Calculations on Ga4Se5S (Cm, No. 8) with DFT (LDA) yield a mixing enthalpy with respect to Cm Ga2S3 and Cm Ga2Se3 of 6.129 meV atom⁻¹.